{"formula": "(110)-oriented tetragonal C1 Hf1 N1 Zr1 surface", "sg": "P4/mmm", "case": "9.2 Å thick", "xc": "PBEsol", "E_surf [J m-2]": 1.64}
{"formula": "(10-10)-oriented trigonal C1 Hf1 N2 Ti2 surface", "sg": "P-3m1", "case": "8.0 Å thick", "xc": "optB88-vdW", "remark": "doubtful: it includes the strain energy of another functional's geometry", "E_surf [J m-2]": 3.25}
{"formula": "MnTiSb2", "sg": "P-3m1", "case": "(11-20) surface, 4.0 Å film", "xc": "LDA", "remark": "doubtful: it includes the strain energy of another functional's geometry", "E_surf [J m-2]": 1.06}
{"formula": "(0001)-oriented trigonal Ca1 Mg2 Sb2 surface", "sg": "P-3m1", "case": "22.4 Å thick", "xc": "PBE", "remark": "doubtful: it includes the strain energy of another functional's geometry", "E_surf [J m-2]": 0.60}
{"formula": "wurtzite MgSe", "sg": "P63mc", "case": "(10-10) surface, 14.6 Å film", "xc": "r2SCAN+D3(BJ)", "remark": "doubtful: it includes the strain energy of another functional's geometry", "E_surf [J m-2]": 0.62}
{"formula": "CrSi", "sg": "P213", "case": "(001) surface, 4.5 Å film", "xc": "PBE", "remark": "doubtful: it includes the strain energy of another functional's geometry", "E_surf [J m-2]": 1.84}
{"formula": "(010)-oriented orthorhombic Hf1 O2 surface", "sg": "Pca2₁", "case": "10.1 Å thick", "xc": "LDA", "remark": "doubtful: it includes the strain energy of another functional's geometry", "E_surf [J m-2]": 2.15}
{"formula": "YLuO3", "sg": "P3m1", "case": "(11-20) surface, 7.2 Å film", "xc": "PBEsol", "E_surf [J m-2]": 1.56}
{"formula": "(010)-oriented monoclinic S3 Si1 Zn1 surface", "sg": "Cc", "case": "11.1 Å thick", "xc": "MACE-MPA-0 (machine-learned potential)", "E_surf [J m-2]": 0.37}
{"formula": "Y2CO", "sg": "R-3m", "case": "(10-10) surface, 6.0 Å film", "xc": "PBEsol", "E_surf [J m-2]": 2.19}
{"formula": "(11-20)-oriented rhombohedral ordered AlP₀.₄As₀.₆ surface", "sg": "R3m", "case": "8.0 Å thick", "xc": "r2SCAN", "E_surf [J m-2]": 0.90}
{"formula": "gamma-MoC", "sg": "P-6m2", "case": "(11-20) surface, 7.2 Å film", "xc": "MACE-MPA-0 (machine-learned potential)", "E_surf [J m-2]": 3.20}